Relaxed structures from a DFT study of these cases:
- a 2-atom Cu cluster on bare NiSi(010), in the setting Pnma, whose b is the shortest axis
- a single Cu adatom on bare NiSi(010), in the setting Pnma, whose b is the shortest axis
- a 3-atom Cu cluster on bare NiSi(010), in the setting Pnma, whose b is the shortest axis

They can include metastable forms and reference structures, such as a clean host or a free molecule. Learned potentials proposed many of the starting structures, and made any amorphous part.

A slab (CuNi40Si40), relaxed in r2SCAN+rVV10 with the first 32 atoms held:
81
Lattice="10.1792 0 0 0 11.0949 0 0 0 25.1" pbc="T T F"
Si 4.181 0.468 2
Si 9.271 0.468 2
Si 1.636 2.305 2
Si 6.726 2.305 2
Ni 5.048 3.819 2
Ni 10.138 3.819 2
Ni 2.504 4.502 2
Ni 7.593 4.502 2
Si 4.181 6.016 2
Si 9.271 6.016 2
Si 1.636 7.853 2
Si 6.726 7.853 2
Ni 5.048 9.367 2
Ni 10.138 9.367 2
Ni 2.504 10.049 2
Ni 7.593 10.049 2
Ni 2.586 1.046 3.674
Ni 7.676 1.046 3.674
Ni 0.041 1.728 3.674
Ni 5.131 1.728 3.674
Si 3.453 3.242 3.674
Si 8.543 3.242 3.674
Si 0.908 5.079 3.674
Si 5.998 5.079 3.674
Ni 2.586 6.593 3.674
Ni 7.676 6.593 3.674
Ni 0.041 7.276 3.674
Ni 5.131 7.276 3.674
Si 3.453 8.79 3.674
Si 8.543 8.79 3.674
Si 0.908 10.627 3.674
Si 5.998 10.627 3.674
Si 4.196 0.416 5.29
Si 9.244 0.433 5.312
Si 1.626 2.362 5.277
Si 6.724 2.359 5.313
Ni 10.102 3.836 5.328
Ni 2.512 4.541 5.293
Si 1.606 7.874 5.308
Ni 2.488 10.03 5.327
Ni 5.041 3.861 5.365
Ni 7.569 4.528 5.387
Si 9.247 6.041 5.39
Si 4.205 6.053 5.37
Si 6.702 7.783 5.42
Ni 5.052 9.34 5.36
Ni 10.112 9.355 5.361
Ni 7.581 10.003 5.375
Ni 2.631 1.046 6.81
Ni 0.03 1.746 6.848
Ni 7.662 1.095 6.944
Ni 5.118 1.732 6.922
Si 3.382 3.198 6.915
Ni 2.583 6.659 6.908
Si 1.008 5.005 6.951
Si 3.449 8.8 7.048
Si 0.905 10.716 6.974
Si 5.98 10.681 7.008
Si 8.57 3.251 7.06
Ni 0.05 7.211 7.107
Si 8.578 8.764 7.088
Si 5.931 5.041 7.158
Ni 7.65 6.594 7.193
Ni 5.08 7.209 7.196
Ni 10.103 9.528 8.548
Ni 2.452 10.16 8.506
Ni 7.612 10.202 8.507
Si 4.093 0.578 8.627
Si 6.702 2.311 8.631
Ni 0.151 3.676 8.56
Ni 4.795 3.678 8.608
Ni 7.532 4.418 8.6
Si 6.698 8.126 8.623
Ni 4.964 9.519 8.565
Si 9.339 0.637 8.679
Si 9.336 5.745 8.715
Si 3.839 5.77 8.685
Si 1.651 8.061 8.692
Cu 1.463 1.463 8.931
Ni 1.476 5.835 9
Si 2.407 3.674 9.14

A slab (CuNi40Si40), relaxed in RPBE with the first 32 atoms held:
81
Lattice="10.1792 0 0 0 11.0949 0 0 0 25.1" pbc="T T F"
Si 4.181 0.468 2
Si 9.271 0.468 2
Si 1.636 2.305 2
Si 6.726 2.305 2
Ni 5.048 3.819 2
Ni 10.138 3.819 2
Ni 2.504 4.502 2
Ni 7.593 4.502 2
Si 4.181 6.016 2
Si 9.271 6.016 2
Si 1.636 7.853 2
Si 6.726 7.853 2
Ni 5.048 9.367 2
Ni 10.138 9.367 2
Ni 2.504 10.049 2
Ni 7.593 10.049 2
Ni 2.586 1.046 3.674
Ni 7.676 1.046 3.674
Ni 0.041 1.728 3.674
Ni 5.131 1.728 3.674
Si 3.453 3.242 3.674
Si 8.543 3.242 3.674
Si 0.908 5.079 3.674
Si 5.998 5.079 3.674
Ni 2.586 6.593 3.674
Ni 7.676 6.593 3.674
Ni 0.041 7.276 3.674
Ni 5.131 7.276 3.674
Si 3.453 8.79 3.674
Si 8.543 8.79 3.674
Si 0.908 10.627 3.674
Si 5.998 10.627 3.674
Si 4.185 0.434 5.361
Si 9.273 0.438 5.372
Si 1.642 2.335 5.354
Si 6.732 2.358 5.358
Ni 5.036 3.883 5.425
Ni 10.101 3.852 5.392
Ni 2.5 4.555 5.369
Si 1.611 7.812 5.412
Ni 5.038 9.317 5.417
Ni 10.109 9.337 5.437
Ni 2.482 10.01 5.403
Ni 7.576 9.989 5.423
Ni 7.563 4.553 5.455
Si 4.204 6.11 5.468
Si 9.253 6.099 5.491
Si 6.715 7.738 5.522
Ni 2.646 1.059 6.976
Ni 7.684 1.08 6.989
Ni 0.056 1.742 6.97
Ni 5.147 1.731 6.996
Si 3.403 3.25 7.041
Si 0.987 4.952 7.125
Ni 2.586 6.653 7.103
Si 5.98 10.633 7.106
Si 0.92 10.669 7.113
Si 8.555 3.268 7.167
Si 3.471 8.849 7.219
Si 5.933 4.968 7.32
Ni 0.035 7.226 7.291
Si 8.568 8.876 7.27
Ni 7.649 6.608 7.393
Ni 5.096 7.197 7.385
Ni 0.09 3.597 8.81
Ni 7.497 4.297 8.842
Ni 4.974 9.603 8.823
Ni 10.088 9.632 8.82
Ni 2.485 10.207 8.754
Ni 7.559 10.351 8.793
Si 4.159 0.735 8.877
Si 9.31 0.807 8.921
Si 6.76 2.069 8.901
Ni 4.815 3.549 8.856
Si 3.881 5.732 8.913
Si 9.297 5.724 8.933
Si 1.646 8.089 8.911
Si 6.722 8.171 8.869
Cu 1.483 1.422 9.219
Ni 1.462 5.811 9.229
Si 2.422 3.637 9.323

A slab (Cu3Ni40Si40), relaxed in r2SCAN+rVV10 with the first 32 atoms held:
83
Lattice="10.1792 0 0 0 11.0949 0 0 0 25.1" pbc="T T F"
Si 4.181 0.468 2
Si 9.271 0.468 2
Si 1.636 2.305 2
Si 6.726 2.305 2
Ni 5.048 3.819 2
Ni 10.138 3.819 2
Ni 2.504 4.502 2
Ni 7.593 4.502 2
Si 4.181 6.016 2
Si 9.271 6.016 2
Si 1.636 7.853 2
Si 6.726 7.853 2
Ni 5.048 9.367 2
Ni 10.138 9.367 2
Ni 2.504 10.049 2
Ni 7.593 10.049 2
Ni 2.586 1.046 3.674
Ni 7.676 1.046 3.674
Ni 0.041 1.728 3.674
Ni 5.131 1.728 3.674
Si 3.453 3.242 3.674
Si 8.543 3.242 3.674
Si 0.908 5.079 3.674
Si 5.998 5.079 3.674
Ni 2.586 6.593 3.674
Ni 7.676 6.593 3.674
Ni 0.041 7.276 3.674
Ni 5.131 7.276 3.674
Si 3.453 8.79 3.674
Si 8.543 8.79 3.674
Si 0.908 10.627 3.674
Si 5.998 10.627 3.674
Si 9.299 0.429 5.346
Si 4.167 0.451 5.323
Si 1.621 2.329 5.32
Si 6.707 2.331 5.308
Ni 5.037 3.871 5.339
Ni 2.497 4.516 5.333
Si 9.24 6.025 5.342
Si 1.649 7.843 5.331
Ni 10.134 9.331 5.315
Ni 2.51 10.033 5.338
Ni 7.555 10.045 5.328
Ni 10.114 3.819 5.353
Ni 7.589 4.494 5.393
Si 4.172 6.058 5.371
Si 6.697 7.857 5.371
Ni 5.008 9.365 5.403
Ni 7.652 0.996 6.861
Ni 2.602 1.112 6.921
Ni 5.125 1.77 6.889
Si 0.97 10.562 6.948
Ni 0.144 1.646 6.994
Si 8.57 3.072 7.015
Si 3.437 3.281 7.028
Si 0.884 5.098 6.986
Ni 2.59 6.64 7.021
Ni 0.066 7.271 6.954
Si 8.592 8.87 6.967
Si 6.02 5.08 7.057
Ni 7.664 6.648 7.081
Ni 5.091 7.27 7.122
Si 5.872 10.733 7.074
Si 3.295 8.823 7.159
Ni 5.047 3.702 8.536
Ni 10.099 3.743 8.515
Ni 7.53 4.263 8.539
Ni 2.402 4.666 8.627
Ni 1.185 8.944 8.614
Ni 4.999 9.386 8.564
Ni 7.529 10.138 8.551
Si 6.637 2.055 8.713
Si 1.775 2.474 8.687
Si 4.289 5.837 8.674
Si 9.159 5.783 8.723
Si 6.716 8.007 8.719
Cu 4.151 0.749 8.883
Cu 8.91 1.304 9.005
Si 1.216 6.721 9.043
Ni 8.951 8.01 9.024
Cu 1.34 0.331 9.151
Si 9.584 10.191 9.37
Si 3.047 9.856 9.451

A slab (Cu3Ni40Si40), relaxed in RPBE with the first 32 atoms held:
83
Lattice="10.1792 0 0 0 11.0949 0 0 0 25.1" pbc="T T F"
Si 4.181 0.468 2
Si 9.271 0.468 2
Si 1.636 2.305 2
Si 6.726 2.305 2
Ni 5.048 3.819 2
Ni 10.138 3.819 2
Ni 2.504 4.502 2
Ni 7.593 4.502 2
Si 4.181 6.016 2
Si 9.271 6.016 2
Si 1.636 7.853 2
Si 6.726 7.853 2
Ni 5.048 9.367 2
Ni 10.138 9.367 2
Ni 2.504 10.049 2
Ni 7.593 10.049 2
Ni 2.586 1.046 3.674
Ni 7.676 1.046 3.674
Ni 0.041 1.728 3.674
Ni 5.131 1.728 3.674
Si 3.453 3.242 3.674
Si 8.543 3.242 3.674
Si 0.908 5.079 3.674
Si 5.998 5.079 3.674
Ni 2.586 6.593 3.674
Ni 7.676 6.593 3.674
Ni 0.041 7.276 3.674
Ni 5.131 7.276 3.674
Si 3.453 8.79 3.674
Si 8.543 8.79 3.674
Si 0.908 10.627 3.674
Si 5.998 10.627 3.674
Si 4.173 0.478 5.39
Si 9.308 0.473 5.431
Si 1.625 2.285 5.408
Si 6.723 2.293 5.396
Ni 10.119 3.827 5.423
Ni 5.04 3.869 5.394
Ni 2.487 4.522 5.39
Si 9.246 6.071 5.437
Si 1.646 7.805 5.424
Ni 10.116 9.334 5.396
Ni 5.009 9.351 5.429
Ni 2.495 10.037 5.41
Ni 7.56 10.041 5.387
Ni 7.587 4.499 5.465
Si 4.172 6.091 5.45
Si 6.716 7.817 5.452
Ni 7.68 1 7.03
Ni 5.143 1.752 7.033
Ni 2.63 1.1 7.073
Si 8.597 3.13 7.149
Si 3.46 3.339 7.116
Si 0.912 5.057 7.14
Ni 0.06 7.278 7.128
Si 8.562 8.927 7.148
Si 0.958 10.517 7.109
Si 5.908 10.662 7.138
Ni 0.157 1.637 7.166
Si 6.019 4.99 7.222
Ni 7.653 6.642 7.24
Ni 2.608 6.672 7.189
Ni 5.1 7.281 7.228
Si 3.284 8.896 7.301
Ni 4.984 3.651 8.806
Ni 10.158 3.713 8.776
Ni 7.517 4.142 8.82
Ni 4.974 9.448 8.772
Ni 7.455 10.162 8.817
Si 1.969 2.509 8.933
Ni 2.466 4.723 8.867
Si 9.134 5.749 8.902
Si 4.41 5.903 8.943
Ni 1.156 8.957 8.857
Si 6.544 1.907 8.98
Si 6.637 7.942 8.98
Cu 4.108 0.928 9.221
Cu 8.868 1.383 9.286
Si 1.209 6.704 9.26
Ni 8.899 7.996 9.255
Cu 1.279 0.403 9.4
Si 9.532 10.212 9.622
Si 3.02 9.921 9.675
